First-principles data

## AuCuSe2S2 (space group P2_1/m, #11)
r²SCAN results
electrons per atom (filled shells, Cu 3d): 9.7
band centre from the valence band top (filled shells, Cu 3d): -2.18 eV
electrons per atom (filled shells, Au 5d): 9.2
band centre from the valence band top (filled shells, Au 5d): -4.87 eV
electrons per atom (filled shells, Se 4p): 4.3
band centre from the valence band top (filled shells, Se 4p): -3.80 eV

## ordered YGa2.5Al0.5 (space group I4/mmm, #139)
r²SCAN results
electrons per atom (filled shells, Y 4d): 2.5
band centre from the Fermi level (filled shells, Y 4d): -2.64 eV
electrons per atom (filled shells, Ga 4s): 1.1
band centre from the Fermi level (filled shells, Ga 4s): -6.16 eV
electrons per atom (filled shells, Ga 4p): 1.9
band centre from the Fermi level (filled shells, Ga 4p): -3.21 eV